Simulation summary

Crystal & Space group & Theory & Mean distance d$_{avg}$ of the 12 nearest atoms from the Ta site [angstrom] \\
\hline
monoclinic ZrTaGe2Si2 & C2/m & GGA-PBEsol & 2.859 \\
monoclinic TaVSi$_{2}$ & P2/m & r²SCAN & 2.795 \\